Computed values

At the PBE level, Zr4C3N (space group Pm-3m) shows a mass density of 6.712 g/cc, an average distance from each atom to its closest neighbor of 2.341 angstrom, an a of 4.682 angstrom and a mean bond length between the Zr site and its 6 nearest neighbours of 2.341 angstrom.